Calculated properties

Q: What does PBEsol on HSE06 geometries give for cobalt at the silicon position (Co_Si) in 3C-SiC (3C polytype, charge -1, spin 2, about D2d symmetry, nucleus: Si with 4 C at 1.88 to 1.89 Å, 6.16 Å from the atom with the most spin, mean of 4 alike) (remark: not a gapped ground state in this method; the isotropic part lacks core polarization)?
A: The ²⁹Si Fermi contact term is -0.44 MHz and the b(²⁹Si) (A∥ = a + 2b) is -0.21 MHz.

Q: What does PBEsol on HSE06 geometries give for the complex formed by substitutional indium and an interstitial cobalt atom (In_Si–Coᵢ) in diamond cubic Si (space group Fd3̄m, cubic) (charge 0, spin 1, about C3v symmetry, nucleus: Si with 4 Si at 2.33 to 2.39 Å and 1 Co at 2.46 Å, 2.46 Å from the atom with the most spin, mean of 3 alike) (remark: the isotropic part lacks core polarization)?
A: The ²⁹Si Fermi contact term is -1.65 MHz and the b(²⁹Si) (A∥ = a + 2b) is 1.10 MHz.